DFT results

When ZrPtH (P4/nmm, tetragonal) is calculated with r2SCAN, the unscreened plasma energy of free electrons is 5.05 eV, the least unscreened plasma energy over polarisations is 4.39 eV, the lowest plasmon is 13.35 eV, the sunlight absorbed by an opaque piece is 52 %, the daylight through a 10 nm film is 26 % and the width of hyperbolic range is 0.00 eV.
When Ir2VAl (P4/mmm, tetragonal) is calculated with r2SCAN, the volume is 13.6 Å³ per atom.
When Mg3Sb2 (C2/m, monoclinic) is calculated with r2SCAN+rVV10, the formation energy is -0.46 eV per atom. In the lab, Mg3Sb2 (α, P-3m1) shows a formation enthalpy of -71.74 kcal/mol (298 K).
We ran HSE06 on TaVO4 (P2/c, monoclinic) and found that its computed band gap is 3.02 eV.